Simulation summary

* cubic MnCo2Ge (space group Fm-3m): optB88-vdW+SOC N(E) within ~0.2 eV of EF 0.306 states/eV per atom, largest single-site spin moment (m_max) 2.996 μB, largest absolute orbital contribution to an atom's magnetic moment 0.029 μB [lab value: ordered moment = 3.6 μB (L21, for Mn)]